DFT results

monoclinic Sn3Si3Ge2 in Cm | DFT (PBEsol) (remark: doubtful: it includes the strain energy of another functional's geometry) | mixing enthalpy with respect to Cm Sn3Ge5 and Cm Sn3Si5 11.91 meV per atom